Q: What does r²SCAN give for CdNiC2O6 in R-3 ((0001) biaxial strain, ε = -1%)?
A: The average volume per atom is 10.1 Å^3/atom.

Task: estimate the LDA result for LaGaAl in C2/m.
Answer: average volume per atom 22.1 Å^3/atom